## the reaction Ru(tmm)(CO)3* → Ru(CH2C(CH)CH2)(CO)3* + H* on Ru(10-15) precovered with 8.9 O per nm², 1.69 nm² cell, tmm: trimethylenemethane
RPBE//rev-vdW-DF2 results
remark: the layer rearranges into a higher form than its reference, and a lower one may exist; an adsorbed state may be short-lived; the layer has a lower arrangement that the search missed; the search may have missed a lower arrangement of the layer; the barrier may be too low, as DFT didn't follow the whole path
E$_a$ from the adsorbed reactant: 1.36 eV

## *HCOOH → *HCOO + *H on Mo(321) predosed with iodine to 5.4 atoms nm⁻², periodic surface cell of 1.11 square nanometres
optB88-vdW//rev-vdW-DF2 results
remark: the same calculation in rev-vdW-DF2 missed its lab check on clean surfaces' barriers; the layer rearranges into a higher form than its reference, and a lower one may exist
E$_a$ from the adsorbed reactant: 0.28 eV
activation barrier for the back reaction starting from separately adsorbed products: 1.50 eV

## the reaction Al(CH3)2(Cp)* → Al(CH3)2* + (Cp)* on Al-terminated Ni2Al3(10-11)
optB88-vdW//rev-vdW-DF2 results
remark: the same calculation in rev-vdW-DF2 missed its lab check; an adsorbate's ring lies on the surface, and has nearly left its metal
E$_a$ from the adsorbed reactant: 0.09 eV

## elementary step CH$_3$CH* → CH$_2$CH* + H* on D0₂₃-type ZrAl$_3$(110) with Al termination
optB88-vdW//rev-vdW-DF2 results
remark: the same calculation in rev-vdW-DF2 missed its lab check
E$_a$ from the adsorbed reactant: 1.30 eV

## reaction CoCp(CO)2* → CoCp(CO)* + CO* on Co/Si-terminated CoSi(100) precovered with 15.4 H per nm², periodic surface cell of 1.56 square nanometres
RPBE//rev-vdW-DF2 results
remark: the barrier may be too high, as the path starts above the reactants' lowest state; the reactant is unbound in this method, so this means little
E$_a$ from the adsorbed reactant: 0.94 eV

## acetylacetonate complex Ir(acac)(CO)$_2$* splitting into Ir(acac)(CO)* and CO* on Ir(111) precovered to 15.5 Zn per nm², 1.61 nm² cell, acac: acetylacetonate
optB88-vdW//rev-vdW-DF2 results
remark: the same calculation in rev-vdW-DF2 missed its lab check on clean surfaces' barriers
E$_a$ from the adsorbed reactant: 1.21 eV
transition-state energy relative to the gas-phase reactant: 0.12 eV

## elementary step Al(CH$_3$)$_3$I* → Al(CH$_3$)$_3$* + I* on the Al termination of Al$_3$Ta(110) at 8.6 nm⁻² C precoverage, periodic surface cell of 1.4 square nanometres
rev-vdW-DF2 results
remark: this method missed its lab check on clean surfaces' barriers; the surface itself rearranges; the layer rearranges into a lower form than its reference; an adsorbate has partly split; the layer has a lower arrangement that the search missed; counts from the reactant's rearranged layer; may include a further rebuilding of the surface; the saddle is mainly another motion than the bond's breaking
E$_a$ from the adsorbed reactant: 0.17 eV

## the reaction Pt(CH3)3(Cp)* → Pt(cyclo[CCHCHCHCH])(CH3)3* + H* on Si-terminated PtSi(011) (axes b < a < c) precovered with 3.8 N(CH3)2 per nm², 1.58 nm² cell
r2SCAN+rVV10//rev-vdW-DF2 results
remark: the same calculation in rev-vdW-DF2 missed its lab check on clean surfaces' barriers
E$_a$ from the adsorbed reactant: 0.84 eV
transition-state energy relative to the gas-phase reactant: 0.24 eV

## surface step AlH(CH$_3$)$_2$(ads) → AlH(CH$_3$)(ads) + CH$_3$(ads) on Al/Ni-terminated NiAl(110) with a preadsorbed CH$_3$ coverage of 7.5 nm⁻², periodic surface cell of 0.94 square nanometres
rev-vdW-DF2 results
remark: this method missed its lab check on clean surfaces' barriers; the layer rearranges into a lower form than its reference; an adsorbed state may be short-lived; the barrier may be far too high, as the path may not begin at the reactant's lowest pose; counts from the reactant's rearranged layer; the top may be too high, as its layer is in a higher form than the reactant's
E$_a$ from the adsorbed reactant: 0.67 eV

## the reaction SiH3Cl* → SiH2Cl* + H* on Si-terminated Mo3Si(110) precovered with 8.9 Cl per nm², 1.35 nm² cell
r2SCAN+rVV10//rev-vdW-DF2 results
remark: the same calculation in rev-vdW-DF2 missed its lab check on clean surfaces' barriers; the saddle has no imaginary mode on a rigid slab; the layer rearranges into a higher form than its reference, and a lower one may exist; DFT didn't follow the whole path
E$_a$ from the adsorbed reactant: 1.23 eV
activation barrier for the back reaction starting from separately adsorbed products: 0.56 eV
transition-state energy relative to the gas-phase reactant: 0.90 eV

## the reaction Al(CH3)Cl* → AlCl* + CH3* on Al/Ru-terminated RuAl(110)
r2SCAN+rVV10//rev-vdW-DF2 results
remark: the same calculation in rev-vdW-DF2 missed its lab check; the slab's lower magnetic state isn't used
E$_a$ from the adsorbed reactant: 0.13 eV

## elementary step CH$_2$C* + * → CH$_2$* + C* on Rh(100)
rev-vdW-DF2 results
remark: this method missed its lab check; further bonds break past the saddle
E$_a$ from the adsorbed reactant: 1.11 eV

## surface reaction SiCl$_3$CH$_3$_ads → SiCl$_2$CH$_3$_ads + Cl_ads on CoSi$_2$(110), Co/Si termination
optB88-vdW//rev-vdW-DF2 results
remark: the same calculation in rev-vdW-DF2 missed its lab check
E$_a$ from the adsorbed reactant: 0.67 eV
transition-state energy relative to the gas-phase reactant: 0.08 eV

## reaction Mo((CH3)3CN)2(N(CH3)2)2* → Mo((CH3)3CN)2(N(CH3)2)* + N(CH3)2* on Si-terminated tetragonal MoSi2(112) precovered with 1.8 (CH3)3CN per nm², periodic surface cell of 1.65 square nanometres
optB88-vdW//rev-vdW-DF2 results
remark: the same calculation in rev-vdW-DF2 missed its lab check on clean surfaces' barriers; the surface itself rearranges; the barrier may be far too high, as the path may not begin at the reactant's lowest pose; the layer rearranges into a higher form than its reference, and a lower one may exist
E$_a$ from the adsorbed reactant: 0.98 eV

## AlCl3(ad) → AlCl2(ad) + Cl(ad) on Al/Sc-terminated Al3Sc(111) precovered with 10.3 × 10¹⁴ Sc atoms/cm², 1.16 nm² cell
optB88-vdW//rev-vdW-DF2 results
remark: the same calculation in rev-vdW-DF2 missed its lab check on clean surfaces' barriers; the program warned about an electronic state; an adsorbed state may be short-lived; it may split as it lands; the surface itself rearranges
E$_a$ from the adsorbed reactant: 0.17 eV

## dissociation of Si$_3$H$_8$* into SiH$_3$SiHSiH$_3$* and H* on the Si-terminated C54 TiSi$_2$(111) surface precovered with 8.8 Br atoms/nm², periodic surface cell of 1.36 square nanometres
r2SCAN+rVV10//rev-vdW-DF2 results
remark: the same calculation in rev-vdW-DF2 missed its lab check on clean surfaces' barriers; the surface itself rearranges; the layer rearranges into a lower form than its reference; it may split as it lands; the layer has a lower arrangement that the search missed; counts from the reactant's rearranged layer; the top may be too high, as its layer is in a higher form than the reactant's; the search may have missed a lower arrangement of the layer; may include a further rebuilding of the surface; the layer is metastable
E$_a$ from the adsorbed reactant: 2.20 eV

## CH$_3$I* → CH$_3$* + I* on the Sc/Si-terminated ScSi(010) surface (lattice constants c < a < b)
rev-vdW-DF2 results
remark: this method missed its lab check
E$_a$ from the adsorbed reactant: 0.12 eV
transition-state energy relative to the gas-phase reactant: -0.80 eV

## reaction Hf(N(CH3)2)4* → Hf(CH3NCH2)(N(CH3)2)3* + H* on Si-terminated HfSi(210) (axes b < c < a)
r2SCAN+rVV10//rev-vdW-DF2 results
remark: the same calculation in rev-vdW-DF2 missed its lab check
E$_a$ from the adsorbed reactant: 0.94 eV
transition-state energy relative to the gas-phase reactant: -2.14 eV

## scission of surface-bound SiF$_2$N(CH$_3$)$_2$ into surface-bound N(CH$_3$)$_2$ and SiF$_2$ on the Si/Ti termination of Ti$_5$Si$_3$(0001)
optB88-vdW//rev-vdW-DF2 results
remark: the same calculation in rev-vdW-DF2 missed its lab check; the program warned about an electronic state; the barrier may be too low, as DFT didn't follow the whole path
E$_a$ from the adsorbed reactant: 1.22 eV

## loss of one O atom from adsorbed CCHCHO to the Pt(111) surface, leaving CHCHC* and O*
RPBE//rev-vdW-DF2 results
E$_a$ from the adsorbed reactant: 2.22 eV

## the reaction CH2CNH* → CH2CN* + H* on Hf/N-terminated HfN(100)
optB88-vdW//rev-vdW-DF2 results
remark: the same calculation in rev-vdW-DF2 missed its lab check
E$_a$ from the adsorbed reactant: 1.14 eV
transition-state energy relative to the gas-phase reactant: -1.57 eV

## SiH$_3$N(CH$_3$)$_2$* → N(CH$_3$)$_2$* + SiH$_3$* over NiSi(111) terminated by Ni and Si, Cl precoverage 6.9 nm⁻², periodic surface cell of 1.16 square nanometres
optB88-vdW//rev-vdW-DF2 results
remark: the same calculation in rev-vdW-DF2 missed its lab check on clean surfaces' barriers; the layer rearranges into a higher form than its reference, and a lower one may exist; only an estimate, as no saddle converged
E$_a$ from the adsorbed reactant: 1.51 eV
transition-state energy relative to the gas-phase reactant: 0.70 eV

## fragmentation of adsorbed SiHCl$_3$ into adsorbed SiCl$_3$ and one hydrogen adatom on the Si-terminated (112) face of tetragonal WSi$_2$ with silicon predeposited at an areal density of 14.5 atoms/nm², periodic surface cell of 1.24 square nanometres
rev-vdW-DF2 results
remark: this method missed its lab check on clean surfaces' barriers; an adsorbed state may be short-lived; the search may have missed a lower arrangement of the layer
E$_a$ from the adsorbed reactant: 0.46 eV

## the reaction CO* → C* + O* on Al/Cu-terminated θ-CuAl2(101)
RPBE//rev-vdW-DF2 results
E$_a$ from the adsorbed reactant: 0.67 eV
transition-state energy relative to the gas-phase reactant: 0.61 eV